Computed values

B₂CTe (I4̄2d) was studied in DFT-r2SCAN, where its density equals 5.804 g/cc, its mean NN distance equals 1.855 Å, its lattice parameter a equals 4.586 Å, its length of lattice vector c equals 8.772 Å and its mean distance between the tellurium site and the 4 closest atoms equals 2.295 Å.
Bi₂Sb₂S₂Te₃Se (Cm) was studied in r²SCAN+D3(BJ), where its density equals 6.582 g/cc, its mean NN distance equals 2.808 Å, its lattice parameter a equals 20.02 Å, its cell length b equals 4.182 Å, its length of lattice vector c equals 7.212 Å and its interaxial angle β in the conventional cell equals 97.07 °.
Within DFT-r2SCAN, NiTaF₆ (Fm3̄m) is found to have a density of 4.568 g/cc, a mean NN distance of 1.961 Å, a lattice parameter a of 8.012 Å and a mean distance between the nickel site and the 6 closest atoms of 2.059 Å.
Within DFT-r2SCAN, Ta₃Cr (P4/mmm) is found to have a density of 15.01 g/cc, a mean NN distance of 2.775 Å, a lattice parameter a of 4.519 Å, a length of lattice vector c of 3.223 Å and a mean distance between the chromium site and the 8 closest atoms of 2.775 Å.
Within rVV10, MgSbO2F (P21/m) is found to have a density of 4.703 g/cc, a mean NN distance of 1.995 Å, a lattice parameter a of 4.830 Å, a cell length b of 3.941 Å, a length of lattice vector c of 7.312 Å and an interaxial angle β in the conventional cell of 91.05 °.
BiSb3S4Br4 (P1) was studied in r²SCAN+D3(BJ), where its density equals 5.163 g/cc, its mean NN distance equals 2.656 Å, its lattice parameter a equals 6.353 Å, its cell length b equals 7.227 Å, its length of lattice vector c equals 7.917 Å and its average distance d_avg from Sb to the 5 nearest atoms equals 2.752 Å.
NbZrTa2Si2 (I4mm) was studied in DFT-r2SCAN, where its density equals 9.573 g/cc, its mean NN distance equals 2.711 Å, its lattice parameter a equals 3.799 Å, its length of lattice vector c equals 14.47 Å and its mean distance between the niobium site and the 5 closest atoms equals 2.751 Å.
KBaOH (P4/nmm) was studied in DFT-r2SCAN, where its density equals 3.641 g/cc, its mean NN distance equals 2.395 Å, its lattice parameter a equals 4.212 Å, its length of lattice vector c equals 9.944 Å and its mean distance between the potassium site and the 5 closest atoms equals 2.478 Å.
HgZnSe2 (I-42d) was studied in DFT-PBEsol, where its density equals 6.948 g/cc, its mean NN distance equals 2.496 Å, its lattice parameter a equals 5.898 Å, its length of lattice vector c equals 11.65 Å and its mean distance between the mercury site and the 4 closest atoms equals 2.651 Å.
Within r²SCAN+D3(BJ), ZrSnSe₄ (P2/m) is found to have a density of 5.504 g/cc, a mean NN distance of 2.688 Å, an average distance d_avg from Sn to the 6 nearest atoms of 2.716 Å and an average distance d_avg from Zr to the 6 nearest atoms of 2.704 Å.
Within r²SCAN+D3(BJ), La3YTeSe3At4 (Cm) is found to have a density of 6.054 g/cc, a mean NN distance of 3.090 Å, a lattice parameter a of 22.94 Å, a cell length b of 4.871 Å, a length of lattice vector c of 8.463 Å and an interaxial angle β in the conventional cell of 97.13 °.
Within DFT-r2SCAN, Sc3Y2GaN6 (P-6m2) is found to have a density of 4.477 g/cc, a mean NN distance of 2.137 Å, a lattice parameter a of 3.825 Å, a length of lattice vector c of 13.65 Å and a mean distance between the yttrium site and the 4 closest atoms of 2.249 Å.